Computed values

aqueous cleavage of the Hf-N bond of Hf(NH2)3-NHHf(NH2)3 (a cluster model of a nitrogen-rich nitride of Hf) by water, +3 explicit H2O, pure H2O, hydrolysis
functional: ωB97M-V/SMD//B3LYP-D4
remark: this method missed its lab check; includes the metal's uptake of water; the metal may hold too few waters; forms with a further bridge, which can be much lower, were left out
Gibbs energy change ΔG for forming the prereaction complex from the separated reactants at 25 °C: -399.7 kJ mol⁻¹
ΔG_TS relative to the free reactants for Hf–N bond scission at 25 °C: -344.8 kJ mol⁻¹
Gibbs free energy of the product complex relative to the separated reactants at 25 °C: -353.2 kJ mol⁻¹